Computed values

| Compound | Space group | System | Theory | Remark | Result |
|---|---|---|---|---|---|
| reaction AlH3(N(CH3)3)* → AlH2(N(CH3)3)* + H* on Al-terminated γ-TiAl(110) precovered with 6.6 I per nm² | - | simulation cell of 1.37 nm² in the surface plane | harmonic transition-state theory on r²SCAN+rVV10//rev-vdW-DF2 | the same calculation in rev-vdW-DF2 missed its lab check on clean surfaces' barriers; the layer rearranges into a higher form than its reference, and a lower one may exist; it may split as it lands; the surface itself rearranges; may include a further rebuilding of the surface; no saddle was found on the path; the slab's lower magnetic state isn't used; may be too fast, as any rise to the separated fragments isn't counted | log10 of the rate constant of the forward reaction in s⁻¹ at 200 °C 12.1; log10 of the rate constant of the forward reaction in s⁻¹ at 300 °C 12.3; log10 of the rate constant of the forward reaction in s⁻¹ at 400 °C 12.5 |
| an O dangling bond (backed by one Ge) with added H near the interface of GeO2 on Ge(111) | - | 5.3 Å into the amorphous GeO2 from interface 2 | HISS | one site in one model; shallow levels aren't counted; a lower structure may be missing | q for all E_F within the Ge band gap 0.00 e |
| Ta adatom on Zn(0001) | - | - | transition-state theory on r²SCAN+rVV10 | this method missed its lab check on barriers | hopping rate per path in the easiest direction at 25 °C 0.00048 s⁻¹; hopping rate per path in the easiest direction at 100 °C 0.78 s⁻¹; hopping rate per path in the easiest direction at 250 °C 3500 s⁻¹; hopping rate per path in the easiest direction at 400 °C 380000 s⁻¹ |
| MgO | Fm-3m | Sb on Mg's site, charge -1, no free-carrier scattering, 1e20 defects/cm³ | HSE06 (partly with r²SCAN force constants) + T-matrix and Boltzmann transport | the same calculation in r2SCAN missed its lab check on dopants that give free carriers; the defect's scattering is probably a little low; may not be converged in the phonon mesh | κ_L at 200 K 25.9 W m⁻¹ K⁻¹; κ_L at 400 K 20.0 W m⁻¹ K⁻¹; κ_L at 600 K 15.0 W m⁻¹ K⁻¹ |